When the (100) surface of GaAl4As4Sb in I-4m2 (6.1 Å film) is calculated with r2SCAN+rVV10 (remark: doubtful: it includes the strain energy of another functional's geometry), the surface energy is 0.93 J/m2.
When SnNiPd2 in P4/mmm, no. 123 is calculated with DFT (PBEsol), the lattice constant a is 3.892 Å, the lattice constant c is 3.881 Å, the density is 11.03 g/cm³, the mean distance to the nearest neighbour is 2.748 Å and the mean distance from Ni to its 12 nearest neighbours is 2.749 Å.